Simulation summary

TiCu (No. 47), in the TiIr lattice by HISS -> density of states within about 0.4 eV of the Fermi level 0.462 states/eV per atom, spin polarisation near the Fermi level -8.57 %, largest spin moment on one atom 1.025 μB
In5GaAs2Bi4 (No. 5) by PET-OMAD-S (machine-learned potential) -> formation energy 0.0 eV per atom
Sn3TeSe5 (No. 146), +0.75% isotropic strain within the (0001) plane by r²SCAN+rVV10+SOC -> energy relative to the unstrained cell 1.104 meV/atom, mean in-plane stress, positive in tension 0.853 GPa
ZrZn5 (No. 65) by HSE06 -> lowest optical phonon at the zone centre (negative if imaginary) 88.51 cm⁻¹